DFT results

At the LAK on r2SCAN geometries level, an In atom (with a share of the trapped electrons; neighbours O at 2.13 and 2.27 Å; H at 2.34 Å; nearest metal Zn at 2.58 Å; 2.34 Å from the defect) at an O vacancy holding one H (charge -1; as H on metal; the missing O was bonded to 2 In and 2 Zn; nearest metals Zn at 1.7 Å, Zn at 1.9 Å, In at 2.7 Å, In at 2.7 Å and Ga at 3.2 Å) in InGaZnO$_{4}$ quenched into the amorphous state at 270 K ps⁻¹ (remark: such values missed their lab check, which had only other elements; a learned potential made the glass; metals trap two of the electrons, and in HSE06 such forms are almost never as stable as charge +1; includes a lasting rearrangement of the glass) shows a ¹¹⁵In quadrupole coupling C_Q (eQV_zz/h) of -573 MHz and an asymmetry η$_{Q}$ of the quadrupole coupling tensor of 0.38.